crystal	symmetry	system	method	remark	result
Si(nPr)(OMe)3 adsorbed on bare β-Mo2N(001)	-	coverage 0.69 per nm², intact	rev-vdW-DF2	the surface is metastable, as it has a lower form	shortest O(adsorbate)-Mo(surface) bond length 2.15 Å
fluorite-type cobalt disilicide	Fm-3m	Zr–vacancy pair moving on the Co sublattice, path: the lowest for long-range travel	r²SCAN	a rival form or path lies close; not checked against measurements	migration volume ΔV_m = ∂E_m/∂P 2.0 Å³; minimum ∂E_m/∂ε_biax over orientations, (001) plane, tensile strain positive -87 meV/%; strain derivative of the migration barrier for biaxial strain in the (001) plane (tensile positive), maximum over orientations 52 meV/%; min. dE_m/dε over orientations (uniaxial stress ∥ [100], tensile ε > 0) -51 meV/%; max. dE_m/dε over orientations (uniaxial stress ∥ [100], tensile ε > 0) 36 meV/%
cleavage of adsorbed SiF2I2 into adsorbed SiFI2 and one F adatom on the Si-terminated (021) face of TiSi2 in the C49 structure (lattice constants ordered a < c < b)	-	-	rev-vdW-DF2	this method missed its lab check; the path may rise further; only an estimate, as no saddle converged	energy barrier for the surface reaction from the adsorbed initial state 0.58 eV; apparent activation barrier, referenced to the gas-phase reactant 0.14 eV
a-SiO2 with OH:Si = 1:6 (Si36O75H6 cell)	-	one HCl molecule, at rest in the deepest energy well of a single cell, centered 2.79 Å from the closest atom of the undisturbed matrix, with a closest contact of 1.69 Å between H and O	r²SCAN+rVV10	the glass is a bond-switching model	highest harmonic eigenfrequency of the guest with the glass immobilised 2400 cm⁻¹; 2nd highest guest harmonic frequency in the frozen-host approximation 660 cm⁻¹; 3rd largest harmonic wavenumber of the guest species with the host immobilized 520 cm⁻¹; 4th largest harmonic wavenumber of the guest species with the host immobilized 150 cm⁻¹; 5th largest harmonic wavenumber of the guest species with the host immobilized 90 cm⁻¹; 6th largest harmonic wavenumber of the guest species with the host immobilized 70 cm⁻¹
a-InGaZnO4 model prepared by cooling at 3 K/ps	-	O atom (bonded to 1 In, 1 Ga and 1 Zn; 3.28 Å from the defect) at an O vacancy holding one H (charge -1; as H on metal; the missing O was bonded to 1 In, 1 Ga and 2 Zn; nearest metals Zn at 1.6 Å, Zn at 1.9 Å, Ga at 2.2 Å, In at 2.6 Å and Ga at 3.0 Å)	r²SCAN	not checked against measurements; a learned potential made the glass; metals trap two of the electrons, and in HSE06 such forms are almost never as stable as charge +1; without the cell's charged background, about 0.2 eV higher per unit of positive charge; with the core hole its sign may differ	initial-state O 1s binding energy relative to the average for oxygen in the defect-free film -0.31 eV; initial-state oxygen 1s core-electron binding energy minus that of the same atom without the defect 0.21 eV
amorphous SiO2 with an areal OH density of 4.1 groups/nm²	-	reaction O-H* + (O)2SiHCl* → (O)3SiH* + HCl (later ligand exchange; following O-H* + SiHCl3 → O-SiHCl2* + HCl and then O-H* + O-SiHCl2* → (O)2SiHCl* + HCl; the grafted Si is bonded to two O of the surface), 1.45 nm² surface cell	transition-state theory on r²SCAN+rVV10	this method missed its lab check on barriers; may be largely strain; one patch of a glass that a learned potential made	log₁₀ of the first-order rate constant for barrier crossing at 100 °C, in s⁻¹ -14.9; log₁₀ of the first-order rate constant for barrier crossing at 200 °C, in s⁻¹ -9.1; log₁₀ of the first-order rate constant for barrier crossing at 300 °C, in s⁻¹ -5.4; log₁₀ of the first-order rate constant for barrier crossing at 400 °C, in s⁻¹ -2.7
interstitial C at the asymmetric 35.4° grain boundary (1 -4 1)/(-11 -4 5) (Σ27) in fcc Cu	-	site ranked 59 of 65 from the most stable by a learned potential, 1.23 solute atoms per nm²	PBEsol + Landauer transport	the same calculation in r2SCAN missed its lab check on pure metals' clean boundaries	impurity-induced excess boundary resistance (resistance × area) 0.148 fΩ m²; specific resistance (resistance × area) 0.316 fΩ m²; average reflection probability R 26.3 %; Landauer conductance per unit area 0.8348 ×10¹⁵ S/m²
the gas-phase reaction Si(CH3)3(OCH3) + Si(O)(OSiH3)2 → Si(CH3)3(OSi(OCH3)(OSiH3)2)	-	second reactant: a molecular model of a silanone, which is an Si=O; surface modeled: silica	ωB97X-D3(BJ)	-	S(products) − S(reactants) at 298 K and 1 bar -174.8 J/(mol K); reaction zero-point energy change ΔE_ZPE 7.2 kJ mol⁻¹